HSE06@PBE predicts that GaInBP₃ (No. 156) has a theoretical energy gap of 0.9 eV.
PET-OMat-S (machine-learned potential) predicts that the titanium molybdenum carbide TiMoC (No. 109) has a lowest zone-center optical phonon frequency (negative if imaginary) of 147.5 cm^-1.
GGA-PBEsol gives Li₃Ag intermetallic (No. 221) (remark: doubtful: the cell and its end members may not have kept one structure) a ΔH_mix from the Fm3̄m end members Li and Ag of -107.7 meV/atom.
HSE06 predicts that NaYSe2 (R-3m) has a theoretical min. direct gap of 3.745 eV.
Experiment gives CdTe (F-43m) an electron mobility of 1050 cm²/(V s) (300 K, undoped) and a hole mobility of 100 cm²/(V s) (zinc blende, approximate). PBEsol on HSE06 bands with spin–orbit coupling predicts that cubic cadmium telluride has a direction-averaged μ_e at 300 K of 1287 cm²/(V s), a mean electron mobility in the plane of strain at 300 K of 1287 cm²/(V s), a μ_e,⊥(300 K) along the strain-plane normal of 1287 cm²/(V s), an isotropically averaged hole mobility (T = 300 K) of 102.5 cm²/(V s), an average hole mobility in the strained plane at 300 K of 102.5 cm²/(V s) and a component of the hole mobility tensor normal to the strained plane at 300 K of 102.5 cm²/(V s).
When unstrained SiC (3C, F-43m) is measured, the band gap is 2.4 eV (300 K). PBE0 gives 3C-silicon carbide (-0.8% uniaxial strain along [110]) a theoretical energy gap of 3.1 eV.
HSE06@PBE predicts that cubic perovskite potassium magnesium fluoride (at 6 GPa) has a theoretical energy gap of 10.1 eV.
In the lab, AlP (F-43m) shows an electron mobility of 80 cm²/(V s) (zincblende, 300 K, high purity). PBEsol on HSE06 bands with spin–orbit coupling predicts that B3 aluminum phosphide has a direction-averaged μ_e at 300 K of 523.8 cm²/(V s), a mean electron mobility in the plane of strain at 300 K of 523.8 cm²/(V s), a μ_e,⊥(300 K) along the strain-plane normal of 523.8 cm²/(V s), an isotropically averaged hole mobility (T = 300 K) of 97.01 cm²/(V s), an average hole mobility in the strained plane at 300 K of 97.01 cm²/(V s) and a component of the hole mobility tensor normal to the strained plane at 300 K of 97.01 cm²/(V s).